Within transition-state theory on RPBE with r2SCAN+rVV10's prefactor, a Sn adatom on Cu(100) (remark: the same calculation in r2SCAN+rVV10 missed its lab check on barriers; the prefactor is assumed, and may be tenfold off) is found to have a per-path rate constant for adatom exchange with a surface atom at 25 °C of 2.9 s⁻¹, a per-path rate constant for adatom exchange with a surface atom at 100 °C of 720 s⁻¹, a per-path rate constant for adatom exchange with a surface atom at 250 °C of 380000 s⁻¹ and a per-path rate constant for adatom exchange with a surface atom at 400 °C of 1.3e+07 s⁻¹. a Mn adatom on Mo(211) was studied in transition-state theory on RPBE with r2SCAN+rVV10's prefactor (remark: the same calculation in r2SCAN+rVV10 missed its lab check on barriers; the prefactor is assumed, and may be tenfold off), where its per-path rate constant for adatom exchange with a surface atom at 25 °C equals 1.1e-12 s⁻¹, its per-path rate constant for adatom exchange with a surface atom at 100 °C equals 8.7e-08 s⁻¹, its per-path rate constant for adatom exchange with a surface atom at 250 °C equals 0.034 s⁻¹ and its per-path rate constant for adatom exchange with a surface atom at 400 °C equals 43 s⁻¹. the Co monomer on Al(111) with a quarter of the first-layer atoms replaced by Ga was studied in transition-state theory on r2SCAN+rVV10 (remark: not checked against measurements; the adatom is metastable, as it's lower once it enters or rearranges the surface; functionals disagree on its spin; the added element's arrangement is assumed; the prefactor is assumed, and may be tenfold off; only a scale, as the barrier is under 3 kT), where its per-path rate constant for adatom exchange with a surface atom at 250 °C equals 1.9e+11 s⁻¹ and its per-path rate constant for adatom exchange with a surface atom at 400 °C equals 3.7e+11 s⁻¹. a Pt adatom on Ag(100) was studied in transition-state theory on PBEsol with r2SCAN+rVV10's prefactor (remark: the same calculation in r2SCAN+rVV10 missed its lab check on barriers; the prefactor is assumed, and may be tenfold off), where its per-path rate constant for adatom exchange with a surface atom at 25 °C equals 5200 s⁻¹, its per-path rate constant for adatom exchange with a surface atom at 100 °C equals 290000 s⁻¹, its per-path rate constant for adatom exchange with a surface atom at 250 °C equals 2.8e+07 s⁻¹ and its per-path rate constant for adatom exchange with a surface atom at 400 °C equals 3.5e+08 s⁻¹. an Os adatom on Rh(110) was studied in transition-state theory on PBEsol (remark: the same calculation in r2SCAN+rVV10 missed its lab check on barriers; functionals disagree on its spin; the prefactor is assumed, and may be tenfold off), where its per-path rate constant for adatom exchange with a surface atom at 25 °C equals 11 s⁻¹, its per-path rate constant for adatom exchange with a surface atom at 100 °C equals 1900 s⁻¹, its per-path rate constant for adatom exchange with a surface atom at 250 °C equals 680000 s⁻¹ and its per-path rate constant for adatom exchange with a surface atom at 400 °C equals 1.8e+07 s⁻¹. an Au adatom on Mg(0001) was studied in transition-state theory on RPBE with r2SCAN+rVV10's prefactor (remark: the same calculation in r2SCAN+rVV10 missed its lab check on barriers; the prefactor is assumed, and may be tenfold off), where its per-path rate constant for adatom exchange with a surface atom at 25 °C equals 610 s⁻¹, its per-path rate constant for adatom exchange with a surface atom at 100 °C equals 47000 s⁻¹, its per-path rate constant for adatom exchange with a surface atom at 250 °C equals 6.6e+06 s⁻¹ and its per-path rate constant for adatom exchange with a surface atom at 400 °C equals 1e+08 s⁻¹. a single Ir adatom on Au(111) was studied in transition-state theory on RPBE with r2SCAN+rVV10's prefactor (remark: the same calculation in r2SCAN+rVV10 missed its lab check on barriers; functionals disagree on its spin; the prefactor is assumed, and may be tenfold off), where its per-path rate constant for adatom exchange with a surface atom at 25 °C equals 160000 s⁻¹, its per-path rate constant for adatom exchange with a surface atom at 100 °C equals 4.5e+06 s⁻¹, its per-path rate constant for adatom exchange with a surface atom at 250 °C equals 1.9e+08 s⁻¹ and its per-path rate constant for adatom exchange with a surface atom at 400 °C equals 1.5e+09 s⁻¹.